Calculations on Al2Ga2P3As [#38] with PBEsol yield an average nearest-neighbor distance around Al (CN = 4) of 2.387 Å.